Pb3 Se4 Sr1 (Cmmm); PET-MAD-S 1.6 (machine-learned potential); E$_{f}$: -1.11 eV/atom
Cd5 S4 Se2 Sn1 (P-3m1); PET-OMAD-S (machine-learned potential); E$_{f}$: -0.50 eV/atom
Ag1 As1 Sc2 Se2 (I-4m2); r2SCAN+SOC; E$_{f}$: -1.13 eV/atom
Ba1 Cl6 Ir1 (R-3m); PBEsol; E$_{f}$: -1.29 eV/atom
scandium monoselenide (P6$_{3}$/mmc); r2SCAN; E$_{f}$: -1.85 eV/atom
KScTe2 (P63/mmc); r2SCAN; E$_{f}$: -1.49 eV/atom
In2 Mg6 Pd1 (P-62m); MACE-MPA-0 (machine-learned potential); E$_{f}$: -0.26 eV/atom
Hg2 Mg1 S4 Zn1 (R3m); PBEsol; E$_{f}$: -0.64 eV/atom